Computed values

formula & space group & system & functional & bond distance r_Al–O (bond with the largest elongation, shear strain 0%) [Å] & bond distance r_Al–O (bond with the largest elongation, shear strain 1.4%) [Å] & bond distance r_Al–O (bond with the largest elongation, shear strain 3.5%) [Å] & bond distance r_Al–O (bond with the largest elongation, shear strain 7%) [Å] & bond distance r_Al–O (bond with the largest elongation, shear strain 10.5%) [Å] & bond distance r_Al–O (bond with the largest elongation, shear strain 14%) [Å] \\
\hline
Al2O3 & R-3c & corundum-type structure, in shear on (01-12) along [01-1-1], other stresses relaxed & DFT-r2SCAN & 1.855 & 1.862 & 1.870 & 1.886 & 1.902 & 1.918 \\